With r²SCAN, we obtain for GaAl2As3 in P3m1 (-2% (10-10) biaxial strain) a computed lowest direct bandgap of 1.569 eV.